When Ca$_2$Mn$_2$Ga [C2/c] is calculated with GGA-PBE, the volume is 22.8 Å³/atom.
When Al$_2$CS [R3m] (-1% [11$\bar{2}$0] uniaxial strain) is calculated with PBE0, the computed bandgap energy is 2.27 eV.
We ran SevenNet-l3i5 (machine-learned potential) on ordered In$_{1.5}$Al$_{0.5}$O$_3$ [R3] (-0.8% [0001] uniaxial strain) and found that its strain energy E$_s$ is 0.432 meV atom⁻¹ and its uniaxial stress (tension positive) is -1.450 GPa.
We ran r²SCAN on In$_3$Ag$_5$O$_4$ [C2/m] (remark: doubtful: it relaxed to a cell whose proportions differ from the given one's by over 8%) and found that its DOS near E$_F$ (about ±0.4 eV) is 0.250 states/eV per atom.
When orthorhombic MgSiN2 [Pna21] (+1% biaxial strain in the (010) plane) is calculated with r²SCAN, the conduction-band effective mass is 0.36 m0.
We ran GGA-PBE on a sheet of BN (uniaxially strained by -1.2% along a shortest lattice vector) and found that its ionization potential is 5.80 eV.
We ran GGA-PBE on ScMn2 [P63/mmc] and found that its DOS near E$_F$ (about ±0.4 eV) is 1.101 states/eV per atom.
We ran PBE0@PBE on ordered InSe$_{0.5}$S$_{0.5}$ [P$\bar{6}$m2] (under biaxial strain of -1.5% in the (0001) plane) and found that its computed bandgap energy is 2.14 eV.